{"compound": "chalcopyrite copper gallium telluride", "space_group": "#122", "method": "HSE06", "Nv*K* for holes (HSE06)": 1.4, "smallest principal hole effective mass (HSE06) [m_e]": 0.38, "largest principal hole effective mass (HSE06) [m_e]": 0.39, "smallest HSE06 direct gap between the top two valence bands near the band edge [eV]": 0.02, "assured hole Fermi surface complexity factor (HSE06)": 1.4, "assured hole density-of-states effective mass (HSE06) [m_e]": 0.48}
{"compound": "CdAlSbTe", "space_group": "#160", "method": "HSE06", "Nv*K* for holes (HSE06)": 1.0, "smallest principal hole effective mass (HSE06) [m_e]": 0.24, "largest principal hole effective mass (HSE06) [m_e]": 1.01, "smallest HSE06 direct gap between the top two valence bands near the band edge [eV]": 0.11, "assured hole Fermi surface complexity factor (HSE06)": 1.0, "assured hole density-of-states effective mass (HSE06) [m_e]": 0.34}
{"compound": "defect chalcopyrite cadmium gallium selenide", "method": "HSE06", "Nv*K* for holes (HSE06)": 0.8, "smallest principal hole effective mass (HSE06) [m_e]": 0.76, "largest principal hole effective mass (HSE06) [m_e]": 0.98, "smallest HSE06 direct gap between the top two valence bands near the band edge [eV]": 0.07, "assured hole Fermi surface complexity factor (HSE06)": 0.8, "assured hole density-of-states effective mass (HSE06) [m_e]": 0.68}
{"compound": "HgCd2Te3", "space_group": "#9", "method": "HSE06", "Nv*K* for holes (HSE06)": 1.8, "smallest principal hole effective mass (HSE06) [m_e]": 0.47, "largest principal hole effective mass (HSE06) [m_e]": 0.48, "smallest HSE06 direct gap between the top two valence bands near the band edge [eV]": 0.00, "assured hole Fermi surface complexity factor (HSE06)": 1.8, "assured hole density-of-states effective mass (HSE06) [m_e]": 0.71}
{"compound": "chalcopyrite magnesium germanium phosphide", "method": "HSE06", "Nv*K* for holes (HSE06)": 0.9, "smallest principal hole effective mass (HSE06) [m_e]": 0.32, "largest principal hole effective mass (HSE06) [m_e]": 0.57, "smallest HSE06 direct gap between the top two valence bands near the band edge [eV]": 0.18, "assured hole Fermi surface complexity factor (HSE06)": 0.9, "assured hole density-of-states effective mass (HSE06) [m_e]": 0.43}
{"compound": "LaYTe3", "space_group": "#63", "method": "HSE06", "Nv*K* for holes (HSE06)": 1.0, "smallest principal hole effective mass (HSE06) [m_e]": 0.22, "largest principal hole effective mass (HSE06) [m_e]": 0.60, "smallest HSE06 direct gap between the top two valence bands near the band edge [eV]": 0.20, "assured hole Fermi surface complexity factor (HSE06)": 1.0, "assured hole density-of-states effective mass (HSE06) [m_e]": 0.38}
{"compound": "CaZn2As2", "space_group": "P-3m1", "method": "HSE06", "Nv*K* for holes (HSE06)": 0.9, "smallest principal hole effective mass (HSE06) [m_e]": 0.28, "largest principal hole effective mass (HSE06) [m_e]": 0.51, "smallest HSE06 direct gap between the top two valence bands near the band edge [eV]": 0.05, "assured hole Fermi surface complexity factor (HSE06)": 0.9, "assured hole density-of-states effective mass (HSE06) [m_e]": 0.31}
{"compound": "ZnTe (zinc telluride)", "space_group": "#216", "method": "HSE06", "Nv*K* for holes (HSE06)": 2.0, "smallest principal hole effective mass (HSE06) [m_e]": 0.45, "largest principal hole effective mass (HSE06) [m_e]": 0.45, "smallest HSE06 direct gap between the top two valence bands near the band edge [eV]": 0.00, "assured hole Fermi surface complexity factor (HSE06)": 2.0, "assured hole density-of-states effective mass (HSE06) [m_e]": 0.72}